Calculated properties

[MS2] Mo3IrO8 (P2/m) (remark: doubtful: it includes the strain energy of another functional's geometry): enthalpy of formation = -1.7 eV per atom